Computed values

Q: What does N12 give for CN2Nb3 (10-10) (P-62m) (8.9 Å thick film)?
A: The electronic density of states near the Fermi level (within about 0.2 eV) is 0.560 states/eV per atom.

Task: estimate the GGA-PBEsol result for the (001) surface of MoPd12 (Im-3) (7.3 Å film).
Answer: electronic density of states near the Fermi level (within about 0.2 eV) 1.156 states/eV per atom

Q: What does AM05 give for CuHfNi2 (I4/mmm)?
A: The electronic density of states near the Fermi level (within about 0.2 eV) is 0.398 states/eV per atom and the mean Fermi velocity ⟨v_F⟩ is 4.622 10⁵ m/s.

Q: What does TASK give for Ge2WZr2 (100) (P4/mbm) (6.8 Å thick film)?
A: The electronic density of states near the Fermi level (within about 0.2 eV) is 0.765 states/eV per atom.

Task: estimate the LDA result for a (101) film of Ca2ScPd3 (about 10 Å thick (on the ordered crystal's own axes), with La for the outermost Ca).
Answer: electronic density of states near the Fermi level (within about 0.2 eV) 0.719 states/eV per atom

Q: What does LDA give for Al6CuPt3 (11-20) (P3m1) (8.4 Å thick film) (remark: doubtful)?
A: The electronic density of states near the Fermi level (within about 0.2 eV) is 0.379 states/eV per atom.

Q: What does mBEEF give for Ga2InLa4 (10-11) (R-3m) (8.9 Å thick film)?
A: The electronic density of states near the Fermi level (within about 0.2 eV) is 0.740 states/eV per atom.

Task: estimate the r²SCAN+SOC result for Mo3Ta5 (110) (P4/mmm) (11.4 Å thick film).
Answer: electronic density of states near the Fermi level (within about 0.2 eV) 0.729 states/eV per atom

Q: What does TASK give for NbO4Sr2 (100) (I4/mmm) (4.0 Å thick film)?
A: The electronic density of states near the Fermi level (within about 0.2 eV) is 0.376 states/eV per atom.

Task: estimate the GGA-PBEsol result for Nb6PtW (I4/mmm).
Answer: electronic density of states near the Fermi level (within about 0.2 eV) 0.759 states/eV per atom, Voigt–Reuss–Hill shear modulus 71.72 GPa, Hill-averaged Young's modulus 193.7 GPa, elastic modulus C11 320.7 GPa, elastic modulus C12 170.2 GPa and elastic modulus C13 159.8 GPa

Task: estimate the GGA-PBEsol result for Hf2S (P63/mmc).
Answer: electronic density of states near the Fermi level (within about 0.2 eV) 0.415 states/eV per atom

Q: What does HSE give for Pt7Sn3 (C2/m)?
A: The electronic density of states near the Fermi level (within about 0.2 eV) is 0.190 states/eV per atom.

Task: estimate the r²SCAN result for CaLaSi2 (001) (Cmcm) (13.1 Å thick film).
Answer: electronic density of states near the Fermi level (within about 0.2 eV) 0.421 states/eV per atom

Task: estimate the r²SCAN result for Ge2IrLa3Sn3 (10-10) (P-62m) (19.8 Å thick film) (remark: doubtful: the cells may differ in a second way, such as a distortion that only some of them made, so their differences needn't come from the stated change).
Answer: electronic density of states near the Fermi level (within about 0.2 eV) 0.399 states/eV per atom

Q: What does r²SCAN+SOC give for In4PdZn (101) (P4/mmm) (3.7 Å thick film) (remark: doubtful)?
A: The electronic density of states near the Fermi level (within about 0.2 eV) is 0.418 states/eV per atom.

Task: estimate the GGA-PBEsol result for a slab cut parallel to the (110) plane of AgFeZr4 (thickness ≈ 9 Å, Ta substituted for the outermost Zr).
Answer: electronic density of states near the Fermi level (within about 0.2 eV) 1.155 states/eV per atom